According to RPBE ΔSCF on r2SCAN+rVV10 geometries, a surface Mo atom (bonded to 10 Mo, and to S of the adsorbate; level with the adsorbate-free surface's top heavy atom; one of 3 alike) beside reacted HexSH (split into C6H13S (on Mo) and H (on Mo)) on adsorbate-free Mo (110) facet (θ = 0.89 nm⁻²) (remark: its lab check passed, but had no case like this; other products may be lower) has a Mo 3d5/2 core-level binding energy relative to EF (calibrated against one experimental peak) of 227.70 eV and a Mo 3d5/2 relative binding energy (substrate line set to zero) of -0.19 eV.